First-principles data

Crystal  Space group  Functional  Result  measured
ZnBeTe2  I-42d  r2SCANh  ε_inf 7.08; frequency of the lowest Γ-point optical mode 72 1/cm; maximum phonon frequency ω_max at Γ (with NAC) 468 1/cm  -
AgZn2GaS4  I-42m  HSE  ε_inf 5.45; frequency of the lowest Γ-point optical mode 61 1/cm; maximum phonon frequency ω_max at Γ (with NAC) 389 1/cm  -
Tl2Te3O7  P-1  r2SCANh  ε_inf 4.45; frequency of the lowest Γ-point optical mode 24 1/cm; maximum phonon frequency ω_max at Γ (with NAC) 796 1/cm  -
Zr2PbO6  P-31m  B3LYP  ε_inf 5.13; frequency of the lowest Γ-point optical mode 73 1/cm; maximum phonon frequency ω_max at Γ (with NAC) 662 1/cm  -
cubic TiSrO3  -  HSE  ε_inf 5.07; frequency of the lowest Γ-point optical mode -107 1/cm; maximum phonon frequency ω_max at Γ (with NAC) 782 1/cm  electronic permittivity 6.2 (from n squared)
Mg2Ge3O8  C2/m  HSE  ε_inf 3.18; frequency of the lowest Γ-point optical mode 179 1/cm; maximum phonon frequency ω_max at Γ (with NAC) 793 1/cm  -
Sn2Mg2AsP3  C2  r²SCAN  ε_inf 8.49; frequency of the lowest Γ-point optical mode 83 1/cm; maximum phonon frequency ω_max at Γ (with NAC) 380 1/cm; largest eigenvalue of the static dielectric tensor 11.51  -
Ba3ZnTa2O9  P-3m1  r²SCAN  ε_inf 4.46; frequency of the lowest Γ-point optical mode 94 1/cm; maximum phonon frequency ω_max at Γ (with NAC) 811 1/cm  -
defect chalcopyrite Al2CdTe4  -  HSEsol  ε_inf 7.05; frequency of the lowest Γ-point optical mode 54 1/cm; maximum phonon frequency ω_max at Γ (with NAC) 344 1/cm  -
CaGa2Se4  Fddd  r2SCANh  ε_inf 5.90; frequency of the lowest Γ-point optical mode 39 1/cm; maximum phonon frequency ω_max at Γ (with NAC) 300 1/cm  -
Al4Y2Sr6O15  C2  r2SCANh  ε_inf 3.14; frequency of the lowest Γ-point optical mode 59 1/cm; maximum phonon frequency ω_max at Γ (with NAC) 937 1/cm  -
Li5NCl2  R-3m  r²SCAN  ε_inf 3.39; frequency of the lowest Γ-point optical mode 104 1/cm; maximum phonon frequency ω_max at Γ (with NAC) 712 1/cm  -